Simulation summary

| formula | functional | result | experiment |
|---|---|---|---|
| interface of InxAl1−xAs (x = 0.5) with InAs, strained to InP (001) | HSE06 + SOC | CBM of InAs relative to In0.5Al0.5As -0.693 eV; VBM of In0.5Al0.5As relative to InAs -0.418 eV; theoretical band gap E_g of In0.5Al0.5As 1.43 eV; theoretical band gap E_g of InAs 0.319 eV | - |
| Si/Ge on Si(001) | HSE06 + SOC | CBM of Ge relative to Si 0.392 eV; VBM of Si relative to Ge -1.06 eV; theoretical band gap E_g of Si 1.12 eV; theoretical band gap E_g of Ge 0.455 eV | the interface of Ge with Si: conduction band offset 0.15 eV (in size, n-n heterojunction, mostly alloyed junctions, I-V and C-V); the interface of Si with Ge: valence band offset 0.74 eV (in size, Ge grown on Si, not strain-free) |
| In0.625Ga0.375As/In0.4375Al0.5625As0.125P0.875 on In0.375Al0.625As(001) | HSE06 + SOC | CBM of In0.4375Al0.5625As0.125P0.875 relative to In0.625Ga0.375As 0.661 eV; VBM of In0.625Ga0.375As relative to In0.4375Al0.5625As0.125P0.875 0.617 eV; theoretical band gap E_g of In0.625Ga0.375As 0.557 eV; theoretical band gap E_g of In0.4375Al0.5625As0.125P0.875 1.83 eV | - |
| interface of In0.0625Al0.3125Ga0.625Sb with AlSb, strained to GaSb (110) | HSE06 + SOC | CBM of AlSb relative to In0.0625Al0.3125Ga0.625Sb 0.164 eV; VBM of In0.0625Al0.3125Ga0.625Sb relative to AlSb 0.323 eV; theoretical band gap E_g of In0.0625Al0.3125Ga0.625Sb 0.946 eV; theoretical band gap E_g of AlSb 1.43 eV | - |
| In0.4375Ga0.5625Sb/In0.375Al0.625Sb on In0.375Al0.625Sb(110) | HSE06 + SOC | CBM of In0.375Al0.625Sb relative to In0.4375Ga0.5625Sb 0.734 eV; VBM of In0.4375Ga0.5625Sb relative to In0.375Al0.625Sb 0.275 eV; theoretical band gap E_g of In0.4375Ga0.5625Sb 0.216 eV; theoretical band gap E_g of In0.375Al0.625Sb 1.23 eV | - |
| Al0.1875Ga0.8125N/In0.125Al0.75Ga0.125N on Al0.1875Ga0.8125N(0001) | HSE06 + SOC | CBM of In0.125Al0.75Ga0.125N relative to Al0.1875Ga0.8125N 0.278 eV; theoretical band gap E_g of Al0.1875Ga0.8125N 3.60 eV; theoretical band gap E_g of In0.125Al0.75Ga0.125N 4.10 eV | - |
| interface of Al0.25Ga0.75As0.3125P0.6875 with Al0.6875Ga0.3125As0.4375P0.5625, strained to GaAs0.5P0.5 (001) | HSE06 + SOC | CBM of Al0.6875Ga0.3125As0.4375P0.5625 relative to Al0.25Ga0.75As0.3125P0.6875 -0.174 eV; VBM of Al0.25Ga0.75As0.3125P0.6875 relative to Al0.6875Ga0.3125As0.4375P0.5625 0.197 eV; theoretical band gap E_g of Al0.25Ga0.75As0.3125P0.6875 2.02 eV; theoretical band gap E_g of Al0.6875Ga0.3125As0.4375P0.5625 2.05 eV | - |
| interface of AlSb with GaSb, strained to Al0.3125Ga0.6875Sb (001) | HSE06 + SOC | CBM of GaSb relative to AlSb -0.462 eV; VBM of AlSb relative to GaSb -0.463 eV; theoretical band gap E_g of AlSb 1.48 eV; theoretical band gap E_g of GaSb 0.557 eV | the interface of GaSb with AlSb: conduction band offset 0.487 eV (AlSb's edge is the higher, 300 K), valence band offset 0.42 eV (in size, AlSb grown on GaSb) |